Computed values

We ran transition-state theory on ωB97M-V//r2SCAN+rVV10 with a CCSD(T) cluster correction on the etch step (*CH2)(*O)2SiF + HF(g) + NH3(g) → (*O)2SiF2 + *CH3 + NH3(g) (HF breaking the Si-C back bond, with NH3 as the proton's relay; CH2 in place of one of the site's O neighbours) on α-cristobalite SiO2(101) with 4.9 single silanols per nm² (1.63 nm² cell) (remark: r2SCAN+rVV10 missed its lab check on barriers) and found that its lg(k/s⁻¹) at 25 °C, reactant already adsorbed is -26.9, its lg(k/s⁻¹) at 250 °C, reactant already adsorbed is -10.1 and its lg(k/s⁻¹) at 600 °C, reactant already adsorbed is -1.2.